Task: estimate the PBEsol result for Cl-site Br (Br(Cl)) in Tl2TiFCl4 [P4/mmm] (1 in 16).
Answer: density of states within about 0.4 eV of the Fermi energy 0.381 states/eV per atom, spin polarization near the Fermi level 97.81 %, total spin magnetic moment of the cell 4 μ_B and largest single-site spin moment (m_max) 0.734 μ_B

Task: estimate the r2SCAN result for Sc2PtPd [P4/mmm].
Answer: density of states within about 0.4 eV of the Fermi energy 0.602 states/eV per atom

Q: What does HSE06 give for a neutral Sb antisite on the Pd site (Sb(Pd)) (12-fold site) in Pd6SnSb2 [P-62m] (27-atom cell)?
A: The density of states within about 0.4 eV of the Fermi energy is 0.324 states/eV per atom.

Task: estimate the r2SCAN result for Sc4Nb4Bi3As [Amm2].
Answer: density of states within about 0.4 eV of the Fermi energy 0.675 states/eV per atom and mixing enthalpy with respect to I4/mmm ScNbBi and I4/mmm ScNbAs 35.89 meV atom⁻¹

Q: What does r2SCAN+rVV10 give for a neutral Mn antisite on the Si site (Mn(Si)) in Zr3MnAl3Si2 [P-62m] (27-atom cell)?
A: The density of states within about 0.4 eV of the Fermi energy is 0.621 states/eV per atom.

Task: estimate the PBEsol result for Bi-site Sn (Sn(Bi)) (5-fold site) in Ba2SrPd4Bi3 [C222] (1 in 9).
Answer: density of states within about 0.4 eV of the Fermi energy 0.484 states/eV per atom

Q: What does SCAN+rVV10 give for a neutral O interstitial defect (O(i)) in ordered Hf0.8Zr0.2Se1.2Te0.8 [P3m1] (45-atom cell)?
A: The density of states within about 0.4 eV of the Fermi energy is 0.178 states/eV per atom.

Task: estimate the r2SCAN result for Sb substituting for Cu in Mg4CuO5 [I4/mmm] (1 in 5).
Answer: density of states within about 0.4 eV of the Fermi energy 0.076 states/eV per atom, spin polarization near the Fermi level -70.77 %, total spin magnetic moment of the cell 1 μ_B and largest single-site spin moment (m_max) 0.195 μ_B

Task: estimate the PBEsol result for Ni-site Co (Co(Ni)) (site 1 of 3) in Pt5Ni3Si8 [Pm] (1 in 6).
Answer: density of states within about 0.4 eV of the Fermi energy 0.259 states/eV per atom

Q: What does MS-PBEl give for Se-site Si (Si(Se)) in 1T-titanium diselenide [P-3m1] (1 in 18)?
A: The density of states within about 0.4 eV of the Fermi energy is 0.334 states/eV per atom.

Task: estimate the PBEsol result for Ni6AuAg3In2 [P3m1].
Answer: density of states within about 0.4 eV of the Fermi energy 1.084 states/eV per atom

Task: estimate the LDA result for Cr2NbMoN4 [P3m1].
Answer: density of states within about 0.4 eV of the Fermi energy 0.536 states/eV per atom

Task: estimate the MS-PBEl result for Ti3AuC [Cmcm].
Answer: density of states within about 0.4 eV of the Fermi energy 0.704 states/eV per atom

Q: What does r2SCAN give for TaMn2Fe2Cd [C2]?
A: The density of states within about 0.4 eV of the Fermi energy is 0.800 states/eV per atom, the spin polarization near the Fermi level is -16.52 % and the largest single-site spin moment (m_max) is 2.308 μ_B.

Task: estimate the HSE06 result for NdCoSi3 [I4mm] (remark: doubtful: the cell isn't fully relaxed).
Answer: density of states within about 0.4 eV of the Fermi energy 0.575 states/eV per atom, spin polarization near the Fermi level 59.14 % and largest single-site spin moment (m_max) 3.234 μ_B

Q: What does r2SCAN+D3(BJ)+SOC give for Ta-site W (W(Ta)) (14-fold site) in Ta3Cu2 [I4/mmm] (6.67% W)?
A: The density of states within about 0.4 eV of the Fermi energy is 0.519 states/eV per atom.

Q: What does HSE06 give for a neutral Ir interstitial (Ir(i)) in LaZr2Ir2 [I4/mmm] (25-atom cell)?
A: The density of states within about 0.4 eV of the Fermi energy is 0.563 states/eV per atom.

Task: estimate the GFN1-xTB (tight binding) result for Nb-site Au (Au(Nb)) in 2H-niobium disulfide (1 in 8) (remark: doubtful: it relaxed to a cell whose proportions differ from the given one's by over 8%).
Answer: density of states within about 0.4 eV of the Fermi energy 0.756 states/eV per atom

Q: What does HSE06 give for HfNi2Si2 [I4/mmm]?
A: The density of states within about 0.4 eV of the Fermi energy is 0.368 states/eV per atom.

Q: What does BEEF-vdW give for Co substituting for Al in NbRu2Al [Fm-3m] (1 in 8)?
A: The density of states within about 0.4 eV of the Fermi energy is 0.336 states/eV per atom, the spin polarization near the Fermi level is -8.73 %, the total spin magnetic moment of the cell is 2.718 μ_B and the largest single-site spin moment (m_max) is 1.931 μ_B.

Task: estimate the r2SCAN result for VCrRh10 [Cm].
Answer: density of states within about 0.4 eV of the Fermi energy 1.110 states/eV per atom and mixing enthalpy with respect to P-62m CrRh5 and P-62m VRh5 -2.407 meV atom⁻¹

Task: estimate the TM result for a neutral Ga antisite on the Cu site (Ga(Cu)) in Pt2CuGa [I4/mmm] (32-atom cell).
Answer: density of states within about 0.4 eV of the Fermi energy 0.251 states/eV per atom

Q: What does PBEsol give for a neutral O interstitial defect (O(i)) in YAu2Al2 [I4/mmm] (25-atom cell)?
A: The density of states within about 0.4 eV of the Fermi energy is 0.458 states/eV per atom.

Q: What does r2SCAN give for a neutral vacancy on the P sublattice (V(P)) in La6SiP2Se3 [C2/m] (36-atom cell)?
A: The density of states within about 0.4 eV of the Fermi energy is 0.399 states/eV per atom.